First-principles data

We ran LDA on Ag$_2$GaTe$_4$V in I-4 (+2% strain applied along the [001] axis) and found that its net magnetization is 0.25 μB/atom.

We ran r²SCAN on Cr$_2$Ni$_2$O$_7$ in C2/m and found that its net magnetization is 0.55 μB/atom.

When Re2SSeTe2 in P3m1, no. 156 (on the lattice of W2SSeTe2) is calculated with rev-vdW-DF2, the net magnetization is 0.00 μB/atom.

When Mn3ZnC in Pm-3m (spins ferromagnetic) is calculated with rSCAN, the net magnetization is 1.74 μB/atom. Experiment gives Mn3ZnC (perovskite, Pm-3m) a saturation moment per atom of 0.6 μB.

We ran GGA-PBE on Fe$_2$MnNi$_{12}$Pt in R-3m and found that its net magnetization is 1.01 μB/atom.

When Be$_3$CoFe$_8$O$_{16}$ in P-4m2 is calculated with r²SCAN, the net magnetization is 1.31 μB/atom.

We ran GGA-PBEsol on Co$_3$PtRh in R3m (under biaxial strain of +1.6% in the (0001) plane, other dimensions fixed) and found that its net magnetization is 1.21 μB/atom.

We ran TPSS on CoMnNiPt in Pmm2 (-0.5% equibiaxial strain in (100)) and found that its net magnetization is 1.54 μB/atom.

When Cr$_2$F$_{13}$Na$_5$ in C2/m is calculated with PBE+U, the net magnetization is 0.20 μB/atom.

We ran revTPSS on Na4FeO3 in Cc (+2% uniaxial strain along [001], other dimensions held) and found that its net magnetization is 0.50 μB/atom.

We ran r²SCAN on BaMn$_4$NbO$_8$ in P4/m and found that its net magnetization is 0.00 μB/atom.

When perovskite F$_3$KNi (+0.75% equibiaxial strain in (001)) is calculated with GGA-PBEsol (remark: not the ground state), the net magnetization is 0.40 μB/atom.

When a two-dimensional crystal of ordered FeSe$_{0.5}$Te$_{0.5}$ is calculated with HSEsol, the net magnetization is 1.52 μB/atom.

When MnO$_5$SiZn$_2$ in P4/nmm is calculated with r²SCAN, the net magnetization is 0.56 μB/atom.

When CoMn in P4/mmm (under biaxial strain of -3% in the (110) plane, other dimensions fixed) is calculated with WC, the net magnetization is 0.30 μB/atom.

We ran r²SCAN on Cr$_4$N$_5$Zr in I4/mmm and found that its net magnetization is 1.13 μB/atom.

When FeSnF4 in Cmmm (on the lattice of FeCoF4) is calculated with revPBE, the net magnetization is 0.67 μB/atom.

We ran r²SCAN on AuF$_3$Ni in R-3 and found that its net magnetization is 0.40 μB/atom.

When NiPtSi in I-4m2 (at the lattice parameters of PtPdSi) is calculated with rSCAN, the net magnetization is 0.05 μB/atom.

When MnCu2O3 in Pmmn is calculated with r²SCAN, the net magnetization is 0.00 μB/atom.

When CuScAsCl in R3m is calculated with r2SCAN+D3(BJ), the net magnetization is 0.15 μB/atom.

We ran LAK on O$_5$VW in Pmn2$_1$ (+1.2% equibiaxial strain in (001)) and found that its net magnetization is 0.14 μB/atom.

We ran r²SCAN on CoFe$_3$ in P4/mmm and found that its net magnetization is 2.45 μB/atom. Experiment gives CoFe3 (phase not stated) a saturation moment per atom of 2.5 μB (approximate peak value of Fe-Co alloys near this composition).

We ran GGA-PBE on B2 MnZn (+0.8% equibiaxial strain in (001)) and found that its net magnetization is 0.00 μB/atom.

When spinel CoCr2O4 in Fd-3m (-1.6% biaxial strain in the (001) plane) is calculated with GGA-PBEsol, the net magnetization is 1.27 μB/atom. In the lab, unstrained CoCr2O4 (spinel, Fd-3m) shows a saturation moment per atom of 0.0257 μB (4 K).

When FeGaInO$_4$ in R3m is calculated with rVV10 (remark: not the ground state), the net magnetization is 0.59 μB/atom.

When Hf2WTiO8 in Cmm2 (-3.6% uniaxial strain along [001], other dimensions held) is calculated with GGA-PBEsol, the net magnetization is 0.14 μB/atom.

We ran AM05 on MnCoNi6 in P4/mmm (+0.8% biaxial strain in the (001) plane) and found that its net magnetization is 1.10 μB/atom.

When Cr$_2$O$_4$Si in Fddd is calculated with LDA, the net magnetization is 0.00 μB/atom.

We ran GGA-PBEsol on Fe$_6$NiPd in P4/mmm (-1.5% equibiaxial strain in (001)) and found that its net magnetization is 2.12 μB/atom.

We ran revPBE on Co$_3$Ni$_3$Pt in R3m (+2% strain applied along the [0001] axis) and found that its net magnetization is 1.04 μB/atom.

When CoLaO$_2$S in Pmm2 is calculated with LDA+U, the net magnetization is 0.42 μB/atom.